| compound | case | theory | remark | result |
|---|---|---|---|---|
| conversion of adsorbed CH3OH and adsorbed oxygen into adsorbed CH3O and adsorbed OH on Mo(110) | - | harmonic transition-state theory on RPBE//rev-vdW-DF2 | - | lg(k_rev/s⁻¹) at 300 °C, site-normalised, unit coverages 8.7 |
| Zn(C2H5)Cl* dissociation into ZnCl* and C2H5* on Ru(0001) | - | harmonic transition-state theory on optB88-vdW//rev-vdW-DF2 | the same calculation in rev-vdW-DF2 missed its lab check on barriers; only an estimate, as no saddle converged; a reactant or product has no intact minimum | lg(k_rev/s⁻¹) at 300 °C, site-normalised, unit coverages -3.3 |
| bond scission of adsorbed CH3Cl that gives CH3* and Cl* on nickel (111) | - | harmonic transition-state theory on RPBE//rev-vdW-DF2 | - | lg(k_rev/s⁻¹) at 300 °C, site-normalised, unit coverages 0.2; reactive sticking coefficient at 300 °C (log10) -7.9 |
| reaction CHC* → CH* + C* on Al/Sc-terminated Al3Sc(111) precovered with 13.8 N per nm² | supercell area of 1.16 nm² | harmonic transition-state theory on rev-vdW-DF2 | this method missed its lab check on clean surfaces' barriers; the surface itself rearranges; the layer rearranges into a higher form than its reference, and a lower one may exist; an adsorbed state may be short-lived; an adsorbed atom has sunk below the surface; the layer has a lower arrangement that the search missed; the barrier may be too high, as the path starts above the reactants' lowest state; counts from the reactant's rearranged layer; the top may be too high, as its layer is in a higher form than the reactant's; the layer is metastable | lg(k_rev/s⁻¹) at 300 °C, site-normalised, unit coverages -6.2 |
| ε-TaN(10-11) surface reaction Ta(NH)I5(ad) + H(ad) → Ta(NH)I4(ad) + HI(ad) (N termination) | - | harmonic transition-state theory on rev-vdW-DF2 | this method missed its lab check on barriers; the barrier may be far too high, as the path may not begin at the reactant's lowest pose; probably too high; only an estimate, as no saddle converged | lg(k_rev/s⁻¹) at 300 °C, site-normalised, unit coverages -17.0 |
| the reaction AlH2* → AlH* + H* on Rh(111) | - | harmonic transition-state theory on RPBE//rev-vdW-DF2 | - | lg(k_rev/s⁻¹) at 300 °C, site-normalised, unit coverages 12.9 |
| Ta(CH₃O)₄* → Ta(CH₃O)₃* + CH₃O* on Si-terminated TaSi₂(10-12) | - | harmonic transition-state theory on RPBE//rev-vdW-DF2 | the surface itself rearranges | lg(k_rev/s⁻¹) at 300 °C, site-normalised, unit coverages 4.9 |
| the reaction CHNH2* → CNH2* + H* on Si-terminated tetragonal MoSi2(112) | - | harmonic transition-state theory on optB88-vdW//rev-vdW-DF2 | the same calculation in rev-vdW-DF2 missed its lab check on barriers | lg(k_rev/s⁻¹) at 300 °C, site-normalised, unit coverages 3.1 |
| the reaction CH* → C* + H* on Si-terminated C54-TiSi2(111) | - | harmonic transition-state theory on r²SCAN+rVV10//rev-vdW-DF2 | the same calculation in rev-vdW-DF2 missed its lab check on barriers; the surface itself rearranges | lg(k_rev/s⁻¹) at 300 °C, site-normalised, unit coverages 4.3 |
| reaction BC* → B* + C* on Si-terminated tetragonal WSi2(112) | - | harmonic transition-state theory on rev-vdW-DF2 | this method missed its lab check on barriers; an adsorbed atom has sunk below the surface; the surface itself rearranges | lg(k_rev/s⁻¹) at 300 °C, site-normalised, unit coverages 4.8 |
| loss of one H atom from adsorbed CH2NH to the surface, forming CHNH* and H*, on Al-terminated Al3Ta(110) | - | harmonic transition-state theory on r²SCAN+rVV10//rev-vdW-DF2 | the same calculation in rev-vdW-DF2 missed its lab check on barriers; a lower minimum than the products' lies just after the saddle | lg(k_rev/s⁻¹) at 300 °C, site-normalised, unit coverages 9.5 |
| surface dissociation step SiClI* + * → SiI* + Cl* on Ni/Si-terminated NiSi(111) | - | harmonic transition-state theory on RPBE//rev-vdW-DF2 | no saddle, as the path falls straight to the products; further bonds break past the saddle | lg(k_rev/s⁻¹) at 300 °C, site-normalised, unit coverages 2.2 |
| the reaction SiH3SiH2SiH2* → SiH3SiH2* + SiH2* on Ru/Si-terminated CsCl-type RuSi(110) | - | harmonic transition-state theory on RPBE//rev-vdW-DF2 | a bond is so stretched that an adsorbate may be little more than its pieces; the barrier may be too low, as DFT didn't follow the whole path | lg(k_rev/s⁻¹) at 300 °C, site-normalised, unit coverages 6.3 |
| surface reaction MoOCl4* + SiH3* ⟶ MoOCl3* + SiH3Cl* on the Si-terminated Mo5Si3(110) slab | - | harmonic transition-state theory on RPBE//rev-vdW-DF2 | a bond is so stretched that an adsorbate may be little more than its pieces; further bonds break past the saddle | lg(k_rev/s⁻¹) at 300 °C, site-normalised, unit coverages -6.4 |
| SiH3OC(CH3)(CHC(CH3)(O))* → SiH2OC(CH3)(CHC(CH3)(O))* + H* on Si-terminated NiSi2(111) | - | harmonic transition-state theory on optB88-vdW//rev-vdW-DF2 | the same calculation in rev-vdW-DF2 missed its lab check on barriers | lg(k_rev/s⁻¹) at 300 °C, site-normalised, unit coverages 1.0; reactive sticking coefficient at 300 °C (log10) 0.0 |
| Ir(C2H4)(CO)3* dissociation into Ir(CO)3* and C2H4* on Ir(111) | - | harmonic transition-state theory on optB88-vdW//rev-vdW-DF2 | the same calculation in rev-vdW-DF2 missed its lab check on barriers; an earlier saddle may be higher | lg(k_rev/s⁻¹) at 300 °C, site-normalised, unit coverages 2.7 |
| the reaction SiH3SiHSiH3* → SiH3SiH* + SiH3* on Si-terminated MnP-type RhSi(011) (axes b < a < c) | - | harmonic transition-state theory on rev-vdW-DF2 | this method missed its lab check on barriers | lg(k_rev/s⁻¹) at 300 °C, site-normalised, unit coverages 3.0 |
| the reaction Al(C2H5)3* → Al(C2H5)2* + C2H5* on Al-terminated Al3Ti(110) | - | harmonic transition-state theory on r²SCAN+rVV10//rev-vdW-DF2 | the same calculation in rev-vdW-DF2 missed its lab check on barriers; it probably has a faster way to split; no saddle, as the path falls straight to the products; a reactant or product has no intact minimum; further bonds break past the saddle | lg(k_rev/s⁻¹) at 300 °C, site-normalised, unit coverages 10.3 |
| reaction CH4* → CH3* + H* on Al-terminated RuAl(100) precovered with 5.6 CH3 per nm² | supercell area of 1.07 nm² | harmonic transition-state theory on r²SCAN+rVV10//rev-vdW-DF2 | the same calculation in rev-vdW-DF2 missed its lab check on clean surfaces' barriers; the layer rearranges into a higher form than its reference, and a lower one may exist | lg(k_rev/s⁻¹) at 300 °C, site-normalised, unit coverages 3.2 |
| conversion of MoO2(NH)Cl2* and H* to MoO2(NH)Cl* and HCl* on the mixed Mo–N termination of β-Mo2N(001) | - | harmonic transition-state theory on r²SCAN+rVV10//rev-vdW-DF2 | the same calculation in rev-vdW-DF2 missed its lab check on barriers; the program warned about an electronic state; only an estimate, as no saddle converged | lg(k_rev/s⁻¹) at 300 °C, site-normalised, unit coverages 2.0 |
| the reaction SiClI2* → SiI2* + Cl* on Si-terminated TiSi(210) (axes b < c < a) | - | harmonic transition-state theory on rev-vdW-DF2 | this method missed its lab check on barriers; a bond is so stretched that an adsorbate may be little more than its pieces; only an estimate, as no saddle converged | lg(k_rev/s⁻¹) at 300 °C, site-normalised, unit coverages 10.5 |
| Al(C2H5)3* + TiF4* ⟶ Al(C2H5)3F* + TiF3* step at the Al-terminated γ-TiAl (110) slab | - | harmonic transition-state theory on optB88-vdW//rev-vdW-DF2 | the same calculation in rev-vdW-DF2 missed its lab check on barriers; a lower minimum than the products' lies just after the saddle; only an estimate, as no saddle converged | lg(k_rev/s⁻¹) at 300 °C, site-normalised, unit coverages 8.6 |
| reaction CuCl* + Zn* → ZnCl* + Cu* on Cu(111) | - | harmonic transition-state theory on RPBE//rev-vdW-DF2 | the saddle is only one stage's, and another may be higher; DFT didn't follow the whole path | lg(k_rev/s⁻¹) at 300 °C, site-normalised, unit coverages 8.7 |
| the reaction NbBr4* → NbBr3* + Br* on Si-terminated NbSi2(10-12) | - | harmonic transition-state theory on r²SCAN+rVV10//rev-vdW-DF2 | the same calculation in rev-vdW-DF2 missed its lab check on barriers; the surface itself rearranges | lg(k_rev/s⁻¹) at 300 °C, site-normalised, unit coverages 4.3 |
| COOH* dissociation into CO* and OH* on the Co/Si-terminated CoSi(100) surface | - | harmonic transition-state theory on r²SCAN+rVV10//rev-vdW-DF2 | the same calculation in rev-vdW-DF2 missed its lab check on barriers; the energy of spin polarization is rev-vdW-DF2's; the saddle is mainly another motion than the bond's breaking; the slab's lower magnetic state isn't used | lg(k_rev/s⁻¹) at 300 °C, site-normalised, unit coverages -5.3 |
| elementary reaction SiI* → I* + Si* on the Si-terminated (011) surface of IrSi in the b < a < c axis setting | - | harmonic transition-state theory on RPBE//rev-vdW-DF2 | - | lg(k_rev/s⁻¹) at 300 °C, site-normalised, unit coverages 9.3 |
| surface step NH* + O* → OH* + N* over Si-terminated CoSi2(111) | - | harmonic transition-state theory on optB88-vdW//rev-vdW-DF2 | the same calculation in rev-vdW-DF2 missed its lab check on barriers; the surface itself rearranges | lg(k_rev/s⁻¹) at 300 °C, site-normalised, unit coverages 11.3 |
| reaction AlCpI2* → AlI2* + (Cp)* on Al/Co-terminated CoAl(110) | - | harmonic transition-state theory on RPBE//rev-vdW-DF2 | a bond is so stretched that an adsorbate may be little more than its pieces; the barrier may be far too high, as the path may not begin at the reactant's lowest pose; only an estimate, as no saddle converged | lg(k_rev/s⁻¹) at 300 °C, site-normalised, unit coverages 10.1 |
| surface reaction SiCl3I* → SiCl2I* + Cl* on the Ni-terminated δ-Ni2Si(100) surface (axes b < a < c) | - | harmonic transition-state theory on optB88-vdW//rev-vdW-DF2 | the same calculation in rev-vdW-DF2 missed its lab check on barriers; a bond is so stretched that an adsorbate may be little more than its pieces; the saddle is mainly another motion than the bond's breaking | lg(k_rev/s⁻¹) at 300 °C, site-normalised, unit coverages -2.7 |
| surface reaction B2_ads → 2 B_ads at the Al/Ni-terminated (110) surface of NiAl | - | harmonic transition-state theory on r²SCAN+rVV10//rev-vdW-DF2 | the same calculation in rev-vdW-DF2 missed its lab check on barriers; the saddle has no imaginary mode on a rigid slab; the surface itself rearranges | lg(k_rev/s⁻¹) at 300 °C, site-normalised, unit coverages 1.9 |
| reaction CNH2* → NH2* + C* on Si-terminated HfSi(210) (axes b < c < a) | - | harmonic transition-state theory on optB88-vdW//rev-vdW-DF2 | the same calculation in rev-vdW-DF2 missed its lab check on barriers; the surface itself rearranges; a lower minimum than the products' lies just after the saddle | lg(k_rev/s⁻¹) at 300 °C, site-normalised, unit coverages 3.4 |